Computed values

Zn on Si's site near the interface of amorphous SiO2 on amorphous InGaZnO4 (model 2), 5.7 Å into the amorphous SiO2 from interface 2, at a site bonded to 4 O
functional: DFT-HSE06
remark: one site in one model; this method missed its lab check
thermodynamic transition level ε(-1/-2) relative to the valence band maximum of amorphous InGaZnO₄: 2.02 eV
(-1/-2) charge transition level below the CBM of amorphous InGaZnO₄: 0.61 eV
thermodynamic transition level ε(-1/-2) relative to the valence band maximum of amorphous SiO₂: 3.05 eV
(-1/-2) charge transition level below the CBM of amorphous SiO₂: 4.42 eV

N substituting for O, with H added, near the a-Al₂O₃/a-InGaZnO₄ interface, z = 0.2 Å into amorphous InGaZnO₄, with z = 0 at interface 1
functional: TASK
remark: one site in one model; the passivant doesn't stay bonded at the defect; includes a wider rearrangement of the stack; its depth differs with its charge; the same calculation in HSE06 missed its lab check
thermodynamic transition level ε(+5/0) relative to the valence band maximum of amorphous InGaZnO₄: 1.02 eV

W substituting for Ga, with F added, near the a-HfO₂/a-InGaZnO₄ interface, z = 1.4 Å into amorphous InGaZnO₄, with z = 0 at interface 1
functional: TASK
remark: one site in one model; one charge is only metastable; the glass itself may hold the carrier; includes a wider rearrangement of the stack; not checked against measurements
thermodynamic transition level ε(+2/+1) relative to the valence band maximum of amorphous InGaZnO₄: 2.66 eV